DFT results

1. RbK2NpO4 in P4/mmm: r²SCAN density 4.26 g/cm³, energy above competing phases 77 meV/atom, cohesive energy 4.63 eV/atom, states at Fermi level 0.20 per eV per atom